Simulation summary

PET-OMat-S (machine-learned potential) gives Hf2ZrTi2N5 in Cm, #8 (under biaxial strain of +2.4% in the (010) plane) a volume of 11.4 Å³/atom.

HSE gives ZrSi2O6 in C2, #5 a theoretical band gap of 6.94 eV.

HSE06@PBE predicts that indium trifluoride in Pm-3m, #221 (biaxially strained by -3.6% in the (001) plane, cell otherwise fixed) has a theoretical smallest direct gap of 7.285 eV. Experimentally, unstrained InF3 (R-3c) has a band gap of 8.2 eV.

PET-OMat-S (machine-learned potential) gives Fe3Pt4Ni5 in Amm2 a volume of 12.9 Å³/atom.

GGA-PBE gives Si3P4 in I-43d, #220 a volume of 18.9 Å³/atom.

PBE+rVV10L gives Ir4SiGe3 in Cm, #8 (remark: doubtful: it includes the strain energy of another functional's geometry) a formation energy of -0.31 eV/atom.

LDA gives CoNiPAs in Pmm2, #25 (under 8 GPa) a theoretical band gap of 0.00 eV.

PET-OMat-S (machine-learned potential) gives Ti2Co3Al3 in P-4m2, #115 (under biaxial strain of -0.75% in the (001) plane) an energy relative to the unstrained cell of 0.897 meV/atom and a mean in-plane stress, positive in tension of -1.464 GPa.